Calculated properties

Compound; Symmetry; Case; Theory; Remark; Result
zinc-blende GaAs; -; Rh interstitial, total magnetization (μB): 2 for q = +1, 1 for q = 0; hybrid DFT (HSE06); -; "total mass-weighted distortion ΔQ (+1/0) 3.94 amu^½ Å; maximum ionic displacement between the +1 and 0 charge states 0.21 angstrom"
amorphous Ga-Zn oxide (Ga:Zn = 1:5); -; "Zn atom (bonded to 4 O; 4.00 Å from the defect) at an O vacancy holding two H (charge +2; as one H on metal and a hydroxyl; the missing O was bonded to 4 Zn; nearest metals Zn at 1.9 Å, Zn at 2.0 Å, Zn at 2.4 Å, Zn at 2.7 Å and Zn at 3.5 Å)"; DFT (r2SCAN); "not checked against measurements; a learned potential made the glass; without the cell's charged background, about 0.2 eV higher per unit of positive charge; with the core hole its sign may differ"; "initial-state Zn 1s core-level shift (CLS) from the mean Zn binding energy in the defect-free film -0.03 eV; initial-state Zn 1s core-level binding energy shift relative to the same atom in the defect-free structure -0.01 eV"
single Pb adatom on monolayer MoSe₂; -; -; DFT (PBEsol); the same calculation in r2SCAN+rVV10 missed its lab check on metal adatoms; E_b of the adatom relative to the free atom (negative = bound) -1.082 eV
diamond-cubic Ge; Fd3̄m; complex of a substitutional C dopant and a substitutional N dopant, lowest formation energy configuration for each q; DD-r2SCAN; -; "P_min (q = 0), lowest principal value of the elastic dipole tensor P_ij (P > 0 for expansion) -24.7 eV; intermediate principal elastic dipole component, charge 0 (sign convention: positive = expansive) -24.7 eV; P_1 in the 0 charge state (elastic dipole principal values ordered P_1 ≥ P_2 ≥ P_3, positive for dilatation of the crystal) 0.2 eV"
vapor-phase ligand metathesis of PtF₆ with TiCl₄ giving PtClF₅ and TiCl₃F; -; -; PW6B95-D3(BJ)//ωB97X-D3(BJ); "not checked against measurements; strong spin-orbit coupling is left out"; ΔH_r(T = 298 K) -105.5 kJ mol⁻¹
interstitial Cl in amorphous Ga2O3; -; at a site where it rests at charge -1 as a chloride ion, with Cl bonded to Ga at 2.63 Å, Fermi level at the conduction band minimum, against ½Cl2; hybrid DFT (HSE06); "a learned potential made the glass; not checked against measurements; one site in one model"; formation energy at charge -1 -0.69 eV
dissociation of adsorbed Ir(CH₃C(O)CHC(CH₂)O)(acac) into Ir(acac)* and CH₃C(O)CHC(CH₂)O* on Ir(100); -; acac: acetylacetonate; optB88-vdW//rev-vdW-DF2; this method puts whole depositions too far uphill; ΔE of reaction with adsorbates at infinite separation -0.23 eV
cubic Rh; Fm3̄m; random substitution of rhodium by germanium, N_defects/N_sites = 2.9/100; DFT (PBEsol); -; "ρ_calc 12.6 g/cc; volumetric strain with respect to the ideal crystal with an equal number of sites (error bar of at least 0.5 percentage points) 0.2 %"
heavily bismuth-doped 4H-SiC (P6_3mc) with 1.56% carbon-site substitution (7.6×10²⁰ cm⁻³); -; periodic array of neutral dopants, site beside 4 Si (hexagonal), at the undoped r2SCAN lattice, a competing form, moved to the site beside 4 Si (quasi-cubic), site symmetry 3m; DFT (r2SCAN); not checked against measurements; "relative energy ΔE with respect to the lowest-energy configuration of site symmetry 3m 0.05 eV; mean nearest-neighbour distance of bismuth 2.355 angstrom; shortest nearest-neighbour bond length at the bismuth atom 2.354 angstrom; longest bond distance from Bi to its first coordination shell 2.355 angstrom; distance of Bi from the ideal lattice position 0.05 angstrom"
antipolar Pbca polymorph of ZrO₂ containing 3.12% aluminum in its cation sublattice and 1.56% chlorine in its anion sublattice; -; zero stress, one Zr₃₁AlO₆₃Cl special quasirandom structure (SQS); DFT (LDA); not checked against measurements; energy relative to the polar orthorhombic Pca2_1 phase -3.0 meV per formula unit
antiparallel bilayer of CdI2-type PbCl2 midway between AbC AcB and AbC BaC stacking; -; stacking written from the bottom layer up, anion sites capitalized; rev-vdW-DF2; not checked against measurements; "relative energy ΔE (reference: AbC AcB stacking) 25.95 meV per unit cell; vertical distance between the nearest atomic planes of adjacent layers 2.907 angstrom"
amorphous indium zinc oxide with an atomic In:Zn ratio of 1:3; -; "Zn atom (bonded to 4 O; 3.56 Å from the defect) at an O vacancy holding one H (charge +1; as H on metal; the missing O was bonded to 2 In and 2 Zn; nearest metals Zn at 1.9 Å, Zn at 2.2 Å, In at 2.4 Å, In at 2.4 Å and Zn at 3.1 Å)"; DFT (r2SCAN); "not checked against measurements; a learned potential made the glass; without the cell's charged background, about 0.2 eV higher per unit of positive charge; with the core hole its sign may differ"; "initial-state Zn 1s core-level shift (CLS) from the mean Zn binding energy in the defect-free film -0.01 eV; initial-state Zn 1s core-level binding energy shift relative to the same atom in the defect-free structure 0.06 eV"
gaseous As(CF3)3; -; name: tris(trifluoromethyl)arsine; G0W0@ωB97X-D3(BJ)//ωB97X-D3(BJ); -; "E_B of occupied level 1 (numbered from the HOMO, degenerate levels grouped) 11.5 eV; E_B of occupied level 2 (numbered from the HOMO, degenerate levels grouped) 13.0 eV; E_B of occupied level 3 (numbered from the HOMO, degenerate levels grouped) 15.8 eV; E_B of occupied level 4 (numbered from the HOMO, degenerate levels grouped) 16.2 eV; E_B of occupied level 5 (numbered from the HOMO, degenerate levels grouped) 16.6 eV; E_B of occupied level 6 (numbered from the HOMO, degenerate levels grouped) 17.4 eV"
the transition state for diffusion of N into the Al-terminated Al3Ti(110) surface; -; the most weakly bound atom of an adsorbed layer of 10.0 N atoms/nm² (7 per cell), with the others left on the surface, between its most stable site up to 2.15 Å deep and that 2.15 to 5 Å deep; rev-vdW-DF2; "the layer reconstructs the surface, and other reconstructions may be lower; a whole plane shifted sideways, so it may depend on the slab's size; the saddle leads to a state with a displaced host atom"; "vertical offset of N above the highest atoms of the clean substrate -0.84 angstrom; nearest N–Al separation 1.90 angstrom; distance from N to its nearest N neighbor in the adlayer 2.71 angstrom; Bader charge on N -2.38 e"
m-ZrO₂; -; substitutional Pt on the Zr site, net magnetization 1 μB (q = -3), 0 μB (q = -4), metastable geometry for q = -3; r2SCAN + one-dimensional multiphonon theory with HSE06 coupling; "it has rearranged away from the named sites; one charge is never the lowest (negative U); the host also self-traps holes; other routes probably dominate; such values missed their lab check badly, and real capture can be far faster"; direct multiphonon-emission cross section for valence-band hole capture at 300 K, q = -4 1.4e-22 cm²
ordered Hf₀.₅Zr₀.₅O₂; Pc; complex of substitutional C on the O site and substitutional C on the O site, polar orthorhombic phase, Hf and Zr in alternate (001) planes, charge +1, spin 1/2, on the O site with 2 Hf and 2 Zr at a mean 2.19 Å and the O site with 2 Hf and 2 Zr at a mean 2.19 Å, about C1 symmetry, nucleus: Zr with 6 O at 1.97 to 2.43 Å and 2 C at 2.28 to 2.32 Å, 2.28 Å from the atom with the most spin; DD-PBE0 on HSE06 geometries; "hardly checked against measurements for such a metal; this charge is never the stable one; the orbital term is left out, and may be large; the isotropic part lacks core polarization"; Zr-91 spin-dipolar hyperfine constant A_dip (A∥ = A_iso + 2A_dip) -6.54 MHz
bare GaN(10-10); -; "surface Ga atom (bonded to 3 N, and to F of the adsorbate; 0.1 Å below the adsorbate-free surface's top heavy atom) beside intact adsorbed XeF2, coverage 1.01 per nm²"; HSE06 ΔSCF on r2SCAN+rVV10 geometries; "its lab check passed, but had no case like this; its calibration, in a metal, may not carry over; at best metastable, as a reacted form is lower"; binding energy E_b of the gallium 2p3/2 level with respect to the vacuum level of the surface without adsorbates (calibrated to one measured line) 1121.94 eV
a single Os adatom on Pd(100); -; -; DFT (PBEsol); -; "nearest-neighbor Pd distance at the saddle point of the minimum-barrier hop 2.34 angstrom; height above the topmost atom of the clean surface at the saddle point of the lowest-barrier hop 1.65 angstrom; net Bader charge at the saddle point of the lowest-energy hopping path 0.22 e; size of the adatom's Hirshfeld spin moment at the activated state of the easiest hop 2.74 Bohr magnetons"
one Pt atom on free-standing single-layer 1H-MoS₂ with 2 S vacancies at nearest separation across the two faces, at +2% (tensile) biaxial strain; -; -; rev-vdW-DF2 on r2SCAN+rVV10 geometries; "the same calculation in r2SCAN+rVV10 missed its lab check; the top is a crossing of two electronic states"; "E_TS (through-sheet penetration, free atom = 0) -4.17 eV; E_TS for penetration vs. adatom on the pristine sheet -0.94 eV"
H-saturated Si(100)-2×1 (two H per dimer, one on each Si); -; reaction Si-H* + InEt3 → Si-InEt2* + C2H6 (ligand exchange on a hydrogen-ended surface), calculated in a cell of 1.18 square nanometers; r2SCAN+rVV10; -; "TS bond length of the new H-C bond 1.61 angstrom; TS bond length of the new In-Si bond 2.97 angstrom; saddle-point distance R(Si···H) of the bond broken in the reaction 1.81 angstrom; saddle-point distance R(In···C) of the bond broken in the reaction 2.44 angstrom; saddle-point imaginary-mode frequency (lower bound) 1121 cm^-1"
gaseous Mo(acac)3⁻; -; triplet, anion of: tris(acetylacetonato)molybdenum; ωB97X-D3(BJ); -; "Hirshfeld atomic charge of Mo 0.64 e; least positive Hirshfeld charge on one acetylacetonato ligand -0.85 e; most positive Hirshfeld charge on one acetylacetonato ligand -0.40 e; Hirshfeld spin on Mo 2.27; lowest Hirshfeld spin population on one acetylacetonato ligand -0.57; highest Hirshfeld spin population on one acetylacetonato ligand 0.15"
W(C₂H₄)Cl₅/W(110) adsorption system; -; -; rev-vdW-DF2; some starts fell apart, so it may be short-lived; "Bader net charge Q_ads -1.24 e; work-function difference between the surface with and without the adsorbate, one adsorbate per 1.14 nm² 0.02 eV; wavenumber of the stiffest harmonic adsorbate mode 3080 cm^-1"
polar orthorhombic (Pca21) ZrO2 with Sc on 6.25% of the cation sites and Mo on 3.12% of the cation sites; -; stress-free, one quasi-random Zr29Sc2MoO64 cell, lowest unconstrained path found for polarization reversal in 32 formula units; r2SCAN+rVV10; -; "volume per cation site (TS) 33.99 Å³; calculated band gap (at the transition state) 2.67 eV"
interstitial H in amorphous In-Si oxide (In:Si = 14:1); -; 152-atom sample no. 2, Fermi level at the conduction band minimum, against ½H2; HISS; "a learned potential made the glass; the activation energy is too high, to judge by measurements on In-Ga-Zn oxides"; sum of the lowest formation energy and the long-range migration barrier, charge +1 0.26 eV
C-on-Si substitution at the tetragonal-MoSi₂(110)/Ru(0001) coincidence interface; -; one impurity atom per 1.24 nm², near-coincidence match of 7:19 surface cells, in-plane rotation 4.2°, misfit accommodated by straining the ruthenium 1.6% and 1.3%; RPBE; "the same calculation in r2SCAN missed its lab check; an idealized interface, with no sites tried inside the Ru; the conductor would break within itself first"; Δ(2γ_int) per solute atom in the Rice-Wang model, solute on the Ru fracture surface (negative = embrittling) -1.26 eV
gas-phase dissociation Nb(O)HEt2 → Nb(O)HEt + C2H5; -; -; B2GP-PLYP-D3(BJ)//ωB97X-D3(BJ); not checked against measurements; bond dissociation energy (BDE) at 0 K 2.86 eV
cubic BN; -; N self-interstitial, defect charge 0, point symmetry 222, nearly -42m; PBEsol at r2SCAN's lattice; -; bond length r(N–N) in the defect center 1.273 angstrom
2H-AlN; -; substitutional Pt on the Al site, charge +1, spin 1, about C3v symmetry, nucleus: N with 3 Al at 1.94 Å and 1 Pt at 2.03 Å, 2.03 Å from the atom with the most spin; hybrid DFT (HSE06); -; "smallest-magnitude principal value of the ¹⁴N hyperfine tensor 1.60 MHz; ¹⁴N A-tensor eigenvalue of intermediate magnitude 1.60 MHz; largest-magnitude principal value of the ¹⁴N hyperfine tensor -1.60 MHz; core-polarization correction to the ¹⁴N Fermi-contact hyperfine coupling -0.64 MHz"
the reaction Mo(CO)6* + O* → Mo(CO)5* + CO2* on Mo(321) precovered with 10.8 O per nm²; -; 1.67 nm² cell; harmonic transition-state theory on r2SCAN+rVV10//rev-vdW-DF2; "the same calculation in rev-vdW-DF2 missed its lab check on clean surfaces' barriers; an adsorbed state may be short-lived; the barrier may be too high, as the path starts above the reactants' lowest state; may be too fast, as any rise to the separated fragments isn't counted"; "log10 of the forward rate constant in site⁻¹ s⁻¹ at 200 °C and unit coverages -24.3; log10 of the forward rate constant in site⁻¹ s⁻¹ at 300 °C and unit coverages -18.2; log10 of the forward rate constant in site⁻¹ s⁻¹ at 400 °C and unit coverages -13.8"
Zn substituting for Hf near the a-HfO₂/a-InGaZnO₄ interface; -; 5.5 Å deep in the a-HfO₂ layer measured from interface 2, bonded to 7 O; HISS; "one site in one model; a metastable level in HSE06; involves a charge at which the stack's own anions bond to each other; the same calculation in HSE06 missed its lab check"; 0/-1 CTL referenced to the VBM of amorphous InGaZnO₄ 2.91 eV
*RuO₄ → *RuO₃ + *O on CH₃*-precovered Ru(0001), 5.9 CH₃* nm⁻²; -; 1.02 nm² of surface per periodic cell; RPBE//rev-vdW-DF2; "any barrier to entering the layer is left out; the top lies below the separated reactants or products"; E_a,app (from the gas-phase reactant) -1.56 eV
RuTi; Pm-3m; Rh migration by the vacancy mechanism, starting from Rh on Ti's site and a vacancy of Ti, whose lowest pair has Rh moved to Ru's site; PBEsol on r2SCAN geometries; "the same calculation in r2SCAN missed its lab check; an upper bound"; activation energy of diffusion at a fixed vacancy concentration 2.62 eV